DFT results

formula; symmetry; method; magnetization M [μ_B/atom]
Cs2CoCl4F2; I4/mmm; WC; 0.11
IrCo₄; R3̄m; LDA; 1.27